compound & space group & system & method & remark & net spin on all the La atoms [electrons] & net spin on all the O atoms [electrons] & net spin on all the Si atoms [electrons] & net spin on all the Sr atoms [electrons] \\
\hline
hexagonal La$_2$O$_3$ & P$\bar{3}$m1, no. 164 & strontium–silicon defect pair (Sr$_{La}$–Si$_{La}$), defect charge +1, electron spin 1/2, point symmetry ~C1 & DD-PBE0 on HSE06 geometries & a lower, rearranged state exists & 0.00 & 1.00 & 0.00 & 0.00 \\